Simulation summary

A substitutional zinc impurity at the indium site (Zn_In) in bixbyite In2O3 in Ia-3 (charge +1, spin 1, on the In site with 6 O at a mean 2.19 Å, about C2 symmetry, nucleus: In with 6 O at 2.14 to 2.21 Å, 2.16 Å from the atom with the most spin, mean of 2 alike) was studied in hybrid DFT (HSE06) (remark: a lower, rearranged state exists; the isotropic part lacks core polarization), where its ¹¹⁵In hyperfine A-tensor eigenvalue with the smallest absolute value equals -65.1 MHz, its principal ¹¹⁵In hyperfine coupling constant of intermediate magnitude equals -66.2 MHz and its largest-magnitude principal value of the ¹¹⁵In hyperfine tensor equals -71.0 MHz.
Within DD-r²SCAN, a substitutional fluorine impurity at the oxygen site (F_O) in monoclinic HfO2 in P2_1/c (oxygen site having 3 hafnium neighbours, mean distance 2.08 Å, excess of spin-up over spin-down worth 0 μB at charge +1 and 1 μB at charge 0) (remark: the host also self-traps holes; such values missed their lab check) is found to have a FWHM at 0 K of the luminescence from hole capture by a centre of charge 0 of 0.56 eV.
An In atom (neighbours O at 2.08, 2.13, 2.15, 2.15, 2.26 and 2.37 Å; nearest metal Zn at 3.03 Å; 3.13 Å from the defect) at interstitial H (charge 0; as H on metal; nearest metals Zn at 1.7 Å, In at 2.5 Å, Zn at 3.1 Å, In at 3.1 Å and In at 3.3 Å) in amorphous In-Ga-Zn oxide (In:Ga:Zn = 5:1:6) was studied in LAK on r²SCAN geometries (remark: a learned potential made the glass; the structure isn't a minimum in HSE06; this form is never the stable one in HSE06), where its s-projected atomic spin population (PAW sphere) equals -0.002 electrons, its spin-up minus spin-down p occupancy of the atom's PAW sphere equals -0.003 electrons and its d-orbital spin population in the atom's PAW sphere equals 0.000 electrons.
Within r²SCAN molecular dynamics, the recoil ejection of Cl from the surface of surface obtained by adding 2.8 Cl atoms per nm² to the bare (100) face of TiN (T = 0 K, cell area A = 0.71 nm², E_recoil = 4.378 eV, outward and ⊥ surface, outermost Cl bound to 1 surface Ti, single trajectory) (remark: the fragment may still share charge with the slab where its flight was stopped) is found to have a ΔE_pot at 10.63 fs of 0.64 eV, a ΔE_pot at 23.5 fs of 1.63 eV, a ΔE_pot at 38.79 fs of 2.38 eV, a ΔE_pot at 55.63 fs of 2.74 eV and a ΔE_pot at 72.47 fs of 2.82 eV.
Within HSE06 on r²SCAN geometries, an O atom (bonded to 3 In and 1 Ga; to 2 In and 1 Ga without the defect; 2.65 Å from the defect) at interstitial H (charge -1; as H on metal; nearest metals Ga at 1.6 Å, In at 2.7 Å, Ga at 2.7 Å, Ga at 2.9 Å and Zn at 2.9 Å) in amorphous InGaZnO4 of low density (5.24 g/cm³) (remark: such values missed their lab check; a learned potential made the glass; usually not the lowest form at this charge) is found to have a ¹⁷O C_Q of 2.83 MHz.
Within r²SCAN+rVV10, a single Cs atom on unsupported monolayer hexagonal BN with a six-atom ring hole passivated by 6 H, one per rim atom (remark: not checked against measurements) is found to have an activation energy for penetration of the sheet from the site where it lands of 2.63 eV.
Within r²SCAN+rVV10, Y/Ta co-substituted ZrO2 (monoclinic, P21/c) with cation fractions of 6.25% and 6.25%, respectively (epitaxial constraint: polar phase (001), biaxial strain -2%, orientation of lowest energy for this phase, 1 SQS, Zr28Y2Ta2O64) is found to have an effective coordination number of yttrium of 6.7, an average bond length l_av of Y of 2.230 Å, an effective coordination number of zirconium of 6.6, an average bond length l_av of Zr of 2.123 Å, an effective coordination number of tantalum of 6.5 and an average bond length l_av of Ta of 2.030 Å.
Within r²SCAN+rVV10, GaN in the flat-layer P6_3/mmc-type hexagonal structure (planarity imposed), 33.3% of cation sites occupied by Y (epitaxially strained to the (0001) plane of the wurtzite phase at -1% biaxial strain, single Ga32Y16N48 SQS) is found to have a mean q_B(Ga) of 1.61 e, a mean q_B(Y) of 1.98 e and a mean q_B(N) of -1.74 e.
A surface Al atom (bonded to 6 Ni and 4 Al, and to Cl of the adsorbate; 0.1 Å above the adsorbate-free surface's top heavy atom; one of 2 alike) beside reacted SiCl4 (split into Cl3Si (on Al and Ni) and Cl (on Al and Ni)) on pristine NiAl (110) facet (adsorption density 1.08 nm⁻²) was studied in PBEsol ΔSCF on r²SCAN+rVV10 geometries (remark: its lab check passed, but had no case like this; its calibration, in a metal, may not carry over; other products may be lower), where its Al 2p3/2 core-level binding energy relative to E_F (calibrated against one experimental peak) equals 72.85 eV.
Within DFT (r2SCAN), an In atom (bonded to 5 O; 3.82 Å from the defect) (the lower in shift of 2 such) at interstitial H (charge -1; as H on metal; nearest metals Zn at 1.7 Å, Zn at 1.7 Å, In at 2.7 Å, In at 3.2 Å and Zn at 3.4 Å) in a-InGaZnO (In:Ga:Zn = 2:1:2) (remark: not checked against measurements; a learned potential made the glass; usually not the lowest form at this charge; without the cell's charged background, about 0.2 eV higher per unit of positive charge; with the core hole its sign may differ) is found to have an initial-state In 1s core-level binding energy shift relative to the In average in the defect-free film of -0.18 eV and an initial-state chemical shift of the In 1s XPS binding energy from the same atom's defect-free value of -0.01 eV.
Within PBEsol on r²SCAN geometries, F on O's site (1.9 Å into the amorphous HfO2 from the electrode's outer plane; nearest its centre are F at 0.0 Å, Ti at 1.9 Å and Hf at 2.6 Å) in a stack of amorphous HfO2 between TiN(001) electrodes with 5.2 more O per nm² (remark: atoms' shifts narrowly missed their lab check; one small model of the interface; the stack has a lower, rebuilt form) is found to have an initial-state Ti 2p XPS shift produced by the defect at a single atomic site 1.9 Å from its center of 0.55 eV, an initial-state Hf 4f XPS shift produced by the defect at a single atomic site 2.6 Å from its center of 0.12 eV, an initial-state O 1s XPS shift produced by the defect at a single atomic site 2.7 Å from its center of 0.10 eV, an initial-state O 1s XPS shift produced by the defect at a single atomic site 2.8 Å from its center of 0.12 eV, an initial-state N 1s XPS shift produced by the defect at a single atomic site 2.8 Å from its center of 0.11 eV and a mean initial-state N 1s core-level shift (CLS) in binding energy due to the defect for 2 atoms at 2.9 Å from its centre of 0.10 eV.
Within r²SCAN on r²SCAN+rVV10 geometries, the reaction Si-C + NH3 → Si-NH2 + H-C of one molecule with one Si-C bond in hydrogenated amorphous silicon carbonitride (SiCN:H) with 21% H (modelled as Si46N32C26H28) (at one 1.88 Å bond picked as typical, with the attacked Si bonded to 2 N and 2 C, and the leaving C to 1 H and 3 Si at angles of 109°, 114° and 116° to the bond) (remark: the same calculation in r2SCAN+rVV10 missed its lab check on reaction energies; the glass is a bond-switching model; this glass's gap and easiest reactions may be those of defects) is found to have a Δ_rE relative to the infinitely separated molecule and glass, negative if exoergic of 0.28 eV.
gaseous SnF3(OH) (name: trifluoro(hydroxo)tin) was studied in ωB97X-D3(BJ), where its ZPVE equals 0.526 eV, its harmonic wavenumber of the lowest-frequency vibration equals 113 cm-1 and its highest harmonic vibrational frequency equals 3876 cm-1.
the loss of one H atom from adsorbed CHOH to the Ni/Si-terminated NiSi(111) surface, leaving HCO* and H* was studied in harmonic transition-state theory on RPBE//rev-vdW-DF2, where its log10 k_f(200 °C) in s⁻¹ equals 9.3, its log10 k_f(300 °C) in s⁻¹ equals 9.9, its log10 k_f(400 °C) in s⁻¹ equals 10.4 and its log10 of the reverse rate coefficient in s⁻¹ per surface site at 300 °C, for unit coverages of the reacting species equals -1.5.
the aqueous cleavage of the Si-O bond of Si(OH)-O at a corner of the cube Si8O12, whose other corners bear H (a cluster model of SiO2) by HF with H3O⁺ (3 further explicit waters, etchant at 1 mol/L, its parts already together, associative path) was studied in ωB97M-V/C-PCM//B3LYP-D4 (remark: this method missed its lab check; the change with temperature is unreliable), where its log₁₀(k_TST/s⁻¹) per bond (80 °C, [preassociated etchant] = 1 M) equals -2.7.
Within HSE06 ΔSCF on r²SCAN geometries, an O atom (neighbours In at 2.04 Å (which has 5 O), In at 2.08 Å (6 O), In at 2.11 Å (6 O); 2.63 Å from the defect) at interstitial H (charge -1; as H on metal; nearest metals In at 1.8 Å, In at 2.1 Å, Ga at 2.9 Å, In at 3.0 Å and Ga at 3.4 Å) in a-InGaZnO (In:Ga:Zn = 2:3:1) (remark: not checked against measurements; a learned potential made the glass; usually not the lowest form at this charge; without the cell's charged background, about 0.2 eV higher per unit of positive charge) is found to have an O 1s XPS binding energy shift vs. the mean over O atoms in the defect-free film of -0.89 eV.
rutile-phase TiO2 containing 2 Ga and 2 Sb in place of Ti atoms per 8 formula units (lowest arrangement found, stress-free, space group Cmmm, the ideal rutile cell's axes a ≤ b, single domain at 0 K and fixed strain) was studied in DFT-PBEsol (remark: the same calculation in r2SCAN+rVV10 missed its lab check; undoped rutile TiO2 comes out much too soft), where its lowest eigenvalue of ε(0) equals 22.8, its median eigenvalue of the static permittivity tensor ε_s equals 32.1 and its highest principal value of the static permittivity tensor equals 119.
Within vdW-DF2, the HF/IrO2(110) adsorption system with a bare substrate (coverage 0.83 per nm², reacted: split into F (on Ir) and H (on O), 1 F-H bond opened) (remark: the same calculation in r2SCAN+rVV10 missed its lab check; the thin slab distorts) is found to have an energy of reactive adsorption from the gas phase, negative for exothermic adsorption of -1.97 eV.
isolated Ru atom on suspended pristine bilayer SiO2 (hexagonal) was studied in rev-vdW-DF2 on r²SCAN+rVV10 geometries (remark: not checked against measurements), where its activation energy for penetration of the sheet from the site where it lands equals 0.32 eV.
Within LC-ωPBE-D3(BJ)/SMD//B3LYP-D4, the aqueous cleavage of the B-F bond of [B(OH)3-F]⁻ by acid hydrolysis with H3O⁺ (3 further explicit waters, etchant at 1 mol/L, dissociative path) (remark: this method missed its lab check) is found to have a G_rel of the reactant complex (RC) at 25 °C, with the infinitely separated reactants set to zero of -8.3 kJ/mol, a Gibbs energy of the first transition state relative to the separated reactants (B-F breaks and H transfer, 25 °C) of 35.4 kJ/mol, an intermediate-state free energy ΔG measured from the separate reactants at 25 °C (bond ruptured, nothing bound in its place) of -4.5 kJ/mol, a free energy of the B–O bond-forming/H-transfer transition state TS2 at 25 °C relative to the reactants at infinite separation of 27.8 kJ/mol and a Gibbs energy ΔG of the post-reactive complex relative to the reactants at infinite separation (25 °C) of 13.6 kJ/mol.
Within transition-state theory on r²SCAN+rVV10, the reaction Hf(NMe2)4 → Hf(NMe2)3* + NMe2* (Hf(NMe2)4 = tetrakis(dimethylamido)hafnium) at a full inhibitor layer of iodoethane (bound by EtI → C2H4* + I* + ½ H2; 2.5 per nm²) on bare Ru(0001) surface (cell footprint 1.57 nm², gas pressure set to 10 Pa) (remark: not checked against measurements; from a constrained structure, not a true saddle; the inhibitors move aside, over an unknown barrier; the product can fall back, so it assumes a further step that takes 1 s; with estimated vibrations) is found to have a log10 of the site-normalized net reaction rate in s⁻¹ at 150 °C, with competing channels neglected of -19.2, a log10 of the site-normalized net reaction rate in s⁻¹ at 250 °C, with competing channels neglected of -19.3 and a log10 of the site-normalized net reaction rate in s⁻¹ at 350 °C, with competing channels neglected of -19.4.
Within r²SCAN+rVV10, the band of the twist of BH2 bonded to two Ge (one mode per cell) at the reacting site after the step BH3(g) → BH2* + H* (at the two atoms of one dimer (bare Ge and bare Ge)) on clean Si(001)-2×1 (2.4 nm² cell) (remark: not checked against measurements; this method's intensities are noisy on Si and Ge, and weak ones by twofold or more; the product may have lower forms) is found to have an IR band intensity per simulation cell (electric field along the surface normal) of 0.0 km/mol.
Within r²SCAN+rVV10, a shorted Hf0.5Zr0.5O2-based FeCAP (Pca21 phase, (111) orientation) with Au(111) electrodes (6 cation layers thick, ordered alloy, fcc Au strained to match the film, abrupt interfaces, single domain, polarization relative to cubic fluorite) (remark: not checked against measurements; the electrode is strained by up to 7.2%; an electrode reconstructed) is found to have an out-of-plane polarization P_z of the film's central structure, evaluated at zero field with cubic fluorite as the reference of 28.0 μC/cm2, an electric flux density at the center of the film of 26.8 μC/cm2 and an out-of-plane lattice strain in the center of the film relative to bulk under the same in-plane strain of -0.1 %.
Within r²SCAN + Landauer transport, Si at the Σ3 (112)[1-10] symmetric tilt grain boundary (coherent twin) in bcc Mo (substituting for Mo, 8.22 solute atoms per nm²) (remark: this method missed its lab check on pure metals' clean boundaries; may not be converged) is found to have a ΔRA relative to the clean boundary of 0.62 fΩ m², a specific resistance of 1.28 fΩ m², an average reflection probability R of 60.6 % and an area-normalised Landauer conductance, G/A of 0.4729 ×10¹⁵ S/m².